{"formula": "CeGdH2Br4", "sg": "P-6m2, no. 187", "xc": "r²SCAN+rVV10", "Bader volume averaged over Ce sites [Å^3]": 18.8, "Bader volume averaged over Gd sites [Å^3]": 16.2, "Bader volume averaged over H sites [Å^3]": 7.8, "Bader volume averaged over Br sites [Å^3]": 34.4}
{"formula": "PbAc2Si2S8", "sg": "Cc, no. 9", "xc": "r²SCAN+rVV10", "average Bader charge of Pb [e]": 1.18, "average Bader charge of Ac [e]": 2.13, "average Bader charge of Si [e]": 2.70, "average Bader charge of S [e]": -1.36}
{"formula": "Ba2Eu2Sb2O", "sg": "I4/mmm", "xc": "r²SCAN+rVV10", "density of states at the Fermi energy [per eV per atom]": 0.096}
{"formula": "CuMnP2S6", "sg": "C2, no. 5", "xc": "r²SCAN+rVV10", "n(Cu 3d) per atom summed over filled states": 9.6, "mean energy of the filled copper 3d states measured from the valence band edge [eV]": -2.35, "n(Mn 3d) per atom summed over filled states": 5.3, "mean energy of the filled manganese 3d states measured from the valence band edge [eV]": -3.00, "n(P 3p) per atom summed over filled states": 2.9, "n(S 3p) per atom summed over filled states": 4.6}
{"formula": "La4RhBr5", "sg": "C2/m", "xc": "HSE06", "calculated energy band gap [eV]": 0.00}
{"formula": "BaAlNbO5", "sg": "C2/c, no. 15", "xc": "r²SCAN", "nearest-neighbour Al–O distance [angstrom]": 1.78, "nearest-neighbour Nb–O distance [angstrom]": 1.95, "nearest-neighbour Ba–O distance [angstrom]": 2.59}
{"formula": "HfPt7Si2", "sg": "I4/mmm, no. 139", "xc": "r²SCAN", "density of states at the Fermi energy [per eV per atom]": 0.22}
{"formula": "La4CuNiO8", "sg": "C2/m, no. 12", "xc": "HSE06", "max abs(m) in Ni atomic spheres [μ_B]": 1.62, "max abs(m) in Cu atomic spheres [μ_B]": 0.68}
{"formula": "Zr2CSe MAX phase", "xc": "r²SCAN", "shear elastic modulus [GPa]": 110, "E [GPa]": 269, "Poisson coefficient": 0.22, "theoretical density [g/cm³]": 6.88, "modulus of hydrostatic compression [GPa]": 159, "universal anisotropy index (5G_V/G_R + K_V/K_R − 6)": 0.08}
{"formula": "LiIn3F6", "sg": "Fm-3m, no. 225", "xc": "r²SCAN", "electron effective mass m* [m_0]": 0.54}
{"formula": "Cs3Ag2F9", "sg": "P-3m1, no. 164", "xc": "r²SCAN", "average Bader charge of Cs [e]": 0.93, "average Bader charge of Ag [e]": 1.52, "average Bader charge of F [e]": -0.65}
{"formula": "Ca2RhAg3", "sg": "R-3m, no. 166", "xc": "r²SCAN", "reflectivity (450 nm) [%]": 65, "reflectivity (550 nm) [%]": 66, "reflectivity (633 nm) [%]": 62, "reflectivity (650 nm) [%]": 61}